OH-terminated m-HfO<sub>2</sub>(-111) (terminal OH: 2.3 nm⁻², bridging OH: 2.3 nm⁻²), surface Hf atom (bonded to 7 O; 1.5 Å below the adsorbate-free surface's top heavy atom) beside intact adsorbed SF6, areal coverage of 0.76 per square nanometer
functional: r2SCAN ΔSCF on r2SCAN+rVV10 geometries
remark: its lab check passed, but had no case like this; its calibration, in a metal, may not carry over; less sure for a transition metal in a compound
Hf 4f7/2 core ionization energy (relative to the vacuum level of the surface with no adsorbate, calibrated using one experimental peak): 21.64 eV